Computed values

tetragonal CoNiAl<sub>2</sub> in P4/mmm, #123 by r²SCAN => magnetic moment 0.18 μB/atom
trigonal BiGeTaO<sub>6</sub> in P312, #149 by r²SCAN+rVV10 => magnetic moment 0.00 μB/atom
orthorhombic GdO(OH) (gadolinium oxide hydroxide) in P2<sub>1</sub>2<sub>1</sub>2<sub>1</sub>, #19 by r²SCAN => magnetic moment 0.00 μB/atom
monoclinic CrPu<sub>2</sub>VO<sub>6</sub> in P2<sub>1</sub>/c, #14 by PBE+U => magnetic moment 0.90 μB/atom
trigonal NaGdF<sub>4</sub> (sodium gadolinium tetrafluoride) in P3, #143 by r²SCAN+rVV10 => magnetic moment 0.39 μB/atom
tetragonal CsMnPt<sub>2</sub> in I-42d, #122 by GGA-PBE => magnetic moment 0.00 μB/atom
orthorhombic LiLaTc<sub>2</sub>O<sub>6</sub> in Pmc2<sub>1</sub>, #26 by GGA-PBEsol => magnetic moment 0.00 μB/atom
CaBe2N2 in Fddd by GGA-PBE => magnetic moment 0.00 μB/atom
rhombohedral Na<sub>3</sub>SbS<sub>3</sub> (trisodium thioantimonite) in R3m, #160 by r²SCAN => magnetic moment 0.00 μB/atom
PbMn2O4 in P-1 by r²SCAN+U+rVV10 => magnetic moment 0.00 μB/atom
monoclinic Li<sub>2</sub>VO<sub>3</sub>Cl in P2<sub>1</sub>/m, #11 by r²SCAN+rVV10 => magnetic moment 0.00 μB/atom
cubic MgNi<sub>2</sub>Ge in Fm-3m, #225 by r²SCAN => magnetic moment 0.00 μB/atom
BiF₄K in P2₁/m by r²SCAN => magnetic moment 0.00 μB/atom
orthorhombic LuThPd<sub>2</sub> in Pmc2<sub>1</sub>, #26 by r²SCAN => magnetic moment 0.00 μB/atom
orthorhombic MoO<sub>2</sub>Cl<sub>2</sub> (dichlorodioxomolybdenum(VI)) in Fmm2, #42 by r²SCAN+rVV10 => magnetic moment 0.00 μB/atom
tetragonal Zr<sub>3</sub>Ni<sub>2</sub>Al<sub>9</sub>Si<sub>2</sub> in I4/mmm, #139 by r²SCAN => magnetic moment 0.00 μB/atom